[PET-OMAD-S (machine-learned potential)] BaAuZn2 (R-3m) (remark: without LO-TO splitting): ω_max(Γ) = 165 cm^-1